{"compound": "Hf3Ti2MoN6", "space_group": "Pm", "system": "(010) plane strained biaxially by -1.6%", "method": "MACE-MPA-0 (machine-learned potential)", "energy difference ΔE with respect to the unstrained lattice [meV per atom]": 7.260, "mean in-plane stress (negative in compression) [GPa]": -6.927}
{"compound": "Mg3Ru2", "space_group": "P4132", "system": "-1% biaxial strain in the (001) plane", "method": "PET-OMAD-S (machine-learned potential)", "energy difference ΔE with respect to the unstrained lattice [meV per atom]": 1.703, "mean in-plane stress (negative in compression) [GPa]": -1.297}
{"compound": "MoCo2", "space_group": "Fd-3m", "system": "(001) plane strained biaxially by +2.4%", "method": "EAM (force field)", "energy difference ΔE with respect to the unstrained lattice [meV per atom]": 10.08, "mean in-plane stress (negative in compression) [GPa]": 5.012}
{"compound": "NbW2Ge3Si3", "space_group": "I4mm", "system": "+2% biaxial strain in the (100) plane, other dimensions held", "method": "DFT-PBEsol", "remark": "doubtful", "energy difference ΔE with respect to the unstrained lattice [meV per atom]": 15.30}
{"compound": "ZrSnHf2Si4O16", "space_group": "Immm", "system": "(001) plane strained biaxially by -3.6%", "method": "PET-MAD-S 1.6 (machine-learned potential)", "energy difference ΔE with respect to the unstrained lattice [meV per atom]": 41.31, "mean in-plane stress (negative in compression) [GPa]": -19.15}
{"compound": "alpha-Si3N4", "space_group": "P31c", "system": "-1% biaxial strain in the (11-20) plane", "method": "DFT-PBEsol", "energy difference ΔE with respect to the unstrained lattice [meV per atom]": 3.128, "mean in-plane stress (negative in compression) [GPa]": -4.640}
{"compound": "ordered Sn0.5Ge0.5O2", "space_group": "Cmmm", "system": "(001) plane strained biaxially by +0.5%", "method": "rigid-ion Morse (force field)", "energy difference ΔE with respect to the unstrained lattice [meV per atom]": 0.780, "mean in-plane stress (negative in compression) [GPa]": 2.331}
{"compound": "Al2NP", "space_group": "R3m", "system": "+2% biaxial strain in the (11-20) plane, other dimensions held", "method": "PET-OMat-S+D3(BJ) (machine-learned potential)", "energy difference ΔE with respect to the unstrained lattice [meV per atom]": 11.27, "mean in-plane stress (negative in compression) [GPa]": 5.756}
{"compound": "ordered Cd0.5Zn0.5S0.5Se0.5", "space_group": "P3m1", "system": "-0.8% axial strain in the [0001] direction", "method": "DFT-r2SCAN", "energy difference ΔE with respect to the unstrained lattice [meV per atom]": 0.493, "σ (uniaxial, tension positive) [GPa]": -0.757}
{"compound": "CdHgZnTe3", "space_group": "P3m1", "system": "(0001) plane strained biaxially by -3.6%", "method": "PET-MAD-S 1.6 (machine-learned potential)", "energy difference ΔE with respect to the unstrained lattice [meV per atom]": 20.63, "mean in-plane stress (negative in compression) [GPa]": -2.886}
{"compound": "RbAu3PI", "space_group": "P3m1", "system": "+1.5% shear strain between [11-20] and [0001]", "method": "DFT-PBEsol", "energy difference ΔE with respect to the unstrained lattice [meV per atom]": 0.223, "shear stress component [GPa]": 0.154}
{"compound": "Ni2AuSn", "space_group": "Cmcm", "system": "(001) plane strained biaxially by -1.2%", "method": "PET-MAD-S 1.6 (machine-learned potential)", "energy difference ΔE with respect to the unstrained lattice [meV per atom]": 2.893, "mean in-plane stress (negative in compression) [GPa]": -2.812}
{"compound": "PdAuPb4", "space_group": "I422", "system": "(001) plane strained biaxially by +2.4%", "method": "PET-MAD-S 1.6 (machine-learned potential)", "energy difference ΔE with respect to the unstrained lattice [meV per atom]": 5.717, "mean in-plane stress (negative in compression) [GPa]": 1.559}
{"compound": "CuGaW2O8", "space_group": "P2", "system": "+0.75% shear strain between [001] and [010]", "method": "PET-MAD-S 1.6 (machine-learned potential)", "energy difference ΔE with respect to the unstrained lattice [meV per atom]": 0.088, "shear stress component [GPa]": 0.418}
{"compound": "Cs3BiSbBr9", "space_group": "P3m1", "system": "+2.4% uniaxial strain along [1-100], other dimensions held", "method": "PET-OMAD-S (machine-learned potential)", "energy difference ΔE with respect to the unstrained lattice [meV per atom]": 1.077, "σ (uniaxial, tension positive) [GPa]": 0.361}
{"compound": "AgIn", "space_group": "P-6m2", "system": "+2% biaxial strain in the (11-20) plane", "method": "DFT (LDA)", "remark": "doubtful", "energy difference ΔE with respect to the unstrained lattice [meV per atom]": 1.744}
{"compound": "SrPbTi2O6", "space_group": "P4/mmm", "system": "(001) plane strained biaxially by -1%", "method": "DFT-r2SCAN", "energy difference ΔE with respect to the unstrained lattice [meV per atom]": 3.034, "mean in-plane stress (negative in compression) [GPa]": -3.881}
{"compound": "NbWMo2Se8", "space_group": "Imm2", "system": "-0.75% biaxial strain in the (010) plane", "method": "PBE+D3(BJ)", "energy difference ΔE with respect to the unstrained lattice [meV per atom]": 1.682, "mean in-plane stress (negative in compression) [GPa]": -1.690}
{"compound": "ordered Ge0.3Si0.7", "space_group": "R3m", "system": "(0001) plane strained biaxially by -1.5%", "method": "PET-OMat-S (machine-learned potential)", "energy difference ΔE with respect to the unstrained lattice [meV per atom]": 5.807, "mean in-plane stress (negative in compression) [GPa]": -2.994}
{"compound": "chalcopyrite MgSiN2", "system": "uniaxial ε_[001] = +1.6%, ε⊥ = 0", "method": "DFT-PBE", "energy difference ΔE with respect to the unstrained lattice [meV per atom]": 1.631, "σ (uniaxial, tension positive) [GPa]": 3.142}
{"compound": "tetragonal LaOCl", "space_group": "P4/nmm", "system": "ε_biax = +4.5% in the (100) plane, all other strains zero", "method": "PET-OMAD-S (machine-learned potential)", "energy difference ΔE with respect to the unstrained lattice [meV per atom]": 22.96, "mean in-plane stress (negative in compression) [GPa]": 2.854}
{"compound": "ordered Ga0.25Al0.75As", "space_group": "Amm2", "system": "(100) plane strained biaxially by +1.2%", "method": "PET-MAD-S 1.6 (machine-learned potential)", "energy difference ΔE with respect to the unstrained lattice [meV per atom]": 2.891, "mean in-plane stress (negative in compression) [GPa]": 1.673}
{"compound": "PaOBr3", "space_group": "C2/m", "system": "+1.2% shear deformation between [100] and [010]", "method": "r2SCAN+D3(BJ)", "energy difference ΔE with respect to the unstrained lattice [meV per atom]": 0.059, "shear stress component [GPa]": 0.054}
{"compound": "ordered Ga0.5Al0.5P", "space_group": "P-4m2", "system": "ε_biax = +1.5% in the (001) plane, all other strains zero", "method": "RPBE", "energy difference ΔE with respect to the unstrained lattice [meV per atom]": 5.149, "mean in-plane stress (negative in compression) [GPa]": 2.467}
{"compound": "SbNb2AsO10", "space_group": "Pm", "system": "(001) plane strained biaxially by +2.4%", "method": "PET-OMAD-S (machine-learned potential)", "energy difference ΔE with respect to the unstrained lattice [meV per atom]": 13.31, "mean in-plane stress (negative in compression) [GPa]": 6.833}
{"compound": "MgCdZnO3", "space_group": "P3m1", "system": "+1.5% uniaxial strain along [1-100], other dimensions held", "method": "CHGNet 0.3.0 (machine-learned potential)", "energy difference ΔE with respect to the unstrained lattice [meV per atom]": 1.334, "σ (uniaxial, tension positive) [GPa]": 2.734}
{"compound": "Cd2PI", "space_group": "P3m1", "system": "+3% axial strain in the [11-20] direction", "method": "MACE-MPA-0 (machine-learned potential)", "energy difference ΔE with respect to the unstrained lattice [meV per atom]": 2.742, "σ (uniaxial, tension positive) [GPa]": 0.957}
{"compound": "ordered Hf0.75Zr0.25O2", "space_group": "Amm2", "system": "uniaxial ε_[001] = +2%, ε⊥ = 0", "method": "DFT-r2SCAN", "energy difference ΔE with respect to the unstrained lattice [meV per atom]": 3.753, "σ (uniaxial, tension positive) [GPa]": 5.755}
{"compound": "TiMoN2O2", "space_group": "C2/m", "system": "(010) plane strained biaxially by +1%", "method": "DFT-PBEsol", "energy difference ΔE with respect to the unstrained lattice [meV per atom]": 2.585, "mean in-plane stress (negative in compression) [GPa]": 3.528}
{"compound": "Ba2LaFe3O9", "space_group": "P-3m1", "system": "+1% uniaxial strain along [11-20]", "method": "PET-OMat-S (machine-learned potential)", "energy difference ΔE with respect to the unstrained lattice [meV per atom]": 0.828, "σ (uniaxial, tension positive) [GPa]": 2.058}
{"compound": "ZnGeN2", "space_group": "R3m", "system": "+2% uniaxial strain along [0001]", "method": "MACE-MPA-0+D3(BJ) (machine-learned potential)", "energy difference ΔE with respect to the unstrained lattice [meV per atom]": 4.116, "σ (uniaxial, tension positive) [GPa]": 5.630}
{"compound": "TiFeH2", "space_group": "Cmmm", "system": "-0.8% biaxial strain in the (001) plane", "method": "CHGNet 0.3.0 (machine-learned potential)", "energy difference ΔE with respect to the unstrained lattice [meV per atom]": 0.749, "mean in-plane stress (negative in compression) [GPa]": -2.002}